Cu2CoScO5 in C2/m | r2SCAN+U | heat of formation: -1.74 eV atom⁻¹
NiAs2S4 in C2/m | r2SCAN+rVV10 | heat of formation: -0.24 eV atom⁻¹
Sn12Ge5 in Fd-3m, no spin | r2SCAN | heat of formation: 0.07 eV atom⁻¹
Ge5Se4S in No. 36 | r2SCAN+rVV10 | heat of formation: -0.25 eV atom⁻¹
CoAu2Mo2Te5 in No. 166 | r2SCAN+rVV10 | heat of formation: 0.14 eV atom⁻¹
Zn2In2Se5 in No. 5 | r2SCAN+rVV10 | heat of formation: -0.75 eV atom⁻¹
BiCoMn2O6 in Pca21 | r2SCAN+U+rVV10 | heat of formation: -1.67 eV atom⁻¹
Na8ZnMn2O3F8 in No. 8 | r2SCAN+U | heat of formation: -2.62 eV atom⁻¹